Calculated properties

| formula | symmetry | functional | formation energy [eV per atom] |
|---|---|---|---|
| CaMgF4 | #13 | r2SCAN meta-GGA | -4.00 |
| TiTa4 | C2/m | r2SCAN meta-GGA | 0.04 |